Calculated properties

RPA@r²SCAN gives hafnium gallium carbide (Hf2GaC) [R3m] a formation energy per atom of -0.77 eV/atom.
DFT-PBEsol predicts that U2CuAuSn2 [P-3m1] (2 + 2 superlattice) has a ρ of 13.45 g/cm3, a mean distance to the closest neighbouring atom of 2.790 Å, a lattice constant a of 4.944 Å, a c lattice constant of 11.36 Å, a mean interatomic distance between copper and its 11 nearest neighbouring atoms of 3.012 Å and a mean interatomic distance between gold and its 11 nearest neighbouring atoms of 3.057 Å.
PBEsol+DMFT gives intermetallic VW3 [Immm] a computed energy band gap of 0.00 eV.
DFT-HSE06 gives wolframite-type NbScO4 [P2/c] an atomic volume of 11.6 Å^3/atom.
r²SCAN+SOC gives intermetallic Cr4AlGa [P4/mmm] ((1,1) superlattice) (remark: doubtful) a DOS near EF (about ±0.4 eV) of 0.860 states/eV per atom, a largest local magnetic moment (spin contribution) of 0.460 Bohr magnetons and a maximum absolute m_orb over all atomic sites of 0.003 Bohr magnetons.
DFT-r2SCAN predicts that intermetallic Hf3Pt2Ni [P2_1/m] has an atomic volume of 17.8 Å^3/atom.
DFT-PBEsol gives MnCo2Sn [P4/mmm] an elastic tensor component C13 of 164.6 GPa, an elastic tensor component C33 of 247.5 GPa, an elastic tensor component C44 of 133.1 GPa, a largest local magnetic moment (spin contribution) of 3.168 Bohr magnetons, a Hill-averaged Poisson ratio of 0.302 and a polycrystalline longitudinal sound velocity of 5.718 km/s. Experiment gives MnCo2Sn (L2_1, Fm-3m) an ordered moment of 3.6 μB (for Mn).
PBEsol+SOC predicts that intermetallic Fe2Co4AlGa [P4/mmm] ((1,1) superlattice) has a DOS near EF (about ±0.4 eV) of 0.509 states/eV per atom, a largest local magnetic moment (spin contribution) of 2.744 Bohr magnetons and a maximum absolute m_orb over all atomic sites of 0.052 Bohr magnetons.
MACE-MPA-0 (machine-learned potential) gives intermetallic RhPtAg [P2/m] ((1,1) superlattice) a B0 of 170 GPa.
DFT-r2SCAN predicts that titanium tantalum carbide (Ti2Ta2C3) [C2/m] has a ρ of 9.786 g/cm3, a mean distance to the closest neighbouring atom of 2.131 Å, a lattice constant a of 10.19 Å, a length of lattice vector b of 3.116 Å, a c lattice constant of 5.358 Å and a β angle of the conventional unit cell of 99.87 deg.
r²SCAN+rVV10 gives AuAgCuPt2Ba [Pma2] ((2,2) superlattice) a formation energy per atom of -0.36 eV/atom.
DFT-r2SCAN gives MoNi3 [P4/mmm] (remark: doubtful) a formation energy per atom of 0.05 eV/atom.